Calculated properties

amorphous InGaZnO4 of low density (4.75 g/cm³), nearest metal to an H on metal at an O vacancy holding one H (charge -1; with two electrons trapped on metals) / r2SCAN ΔSCF (remark: not checked against measurements; a learned potential made the glass; without the cell's charged background, about 0.2 eV higher per unit of positive charge; most sites may ionize in a larger cell; some sites include a lasting rearrangement of the glass; most sites are probably less stable than at charge +1) / Ga 2p XPS binding-energy shift from the element's average in the defect-free film (mean over 16 Ga-occupied sites) -0.12 eV / lowest Ga 2p binding energy shift among 16 Ga sites with respect to the Ga average in the defect-free film -0.57 eV / maximum ΔEB(Ga 2p) over 16 Ga-occupied sites, referenced to the mean for Ga in the defect-free film 0.61 eV